DFT results

[DFT-PBEsol] IrPdCuAl (space group F-43m, no. 216): density of states within about 0.2 eV of the Fermi level = 0.377 states/eV per atom, mean Fermi velocity = 5.411 10⁵ m/s
[DFT-PBEsol] VAsP (space group C2/m, no. 12) (remark: without LO-TO splitting): top optical phonon = 392 cm⁻¹